Within transition-state theory on HSE06-D3(BJ)//r2SCAN+rVV10, the etch step (*Ge)(*GeH)(*Si)Si(OH) + H2O(g) + H2O(g) → (*GeH)(*Si)Si(OH)2 + *GeH + H2O(g) (H2O breaking the Si-Ge back bond, with a second H2O as the proton's relay) on Si0.5Ge0.5(100) fully covered by OH–Si–Ge–H dimers, with the adsorbates on alternating sides of the row (reactant geometry at Si: r(Si–O) = 1.66, r(Si–Si) = 2.36, r(Si–Ge) = 2.39 and 2.47 Å, scissile bond 2.39 Å, A_cell = 1.22 nm²) (remark: r2SCAN+rVV10 missed its lab check on barriers; a higher saddle may lie on the way; a lower path may exist; one random arrangement of the alloy) is found to have a log10 of the rate constant in s⁻¹ for reaction from the adsorbed state at 25 °C of -18.4, a log10 of the rate constant in s⁻¹ for reaction from the adsorbed state at 250 °C of -5.8 and a log10 of the rate constant in s⁻¹ for reaction from the adsorbed state at 600 °C of 0.8.

NO* on Si-terminated t-WSi2(112) was studied in RPBE//rev-vdW-DF2 (remark: the same calculation in rev-vdW-DF2 missed its lab check on binding energies; the surface itself rearranges), where its free energy of adsorption with harmonic vibrational contributions at 200 °C and 10 Pa equals -0.58 eV, its free energy of adsorption with harmonic vibrational contributions at 300 °C and 10 Pa equals -0.32 eV and its free energy of adsorption with harmonic vibrational contributions at 400 °C and 10 Pa equals -0.06 eV.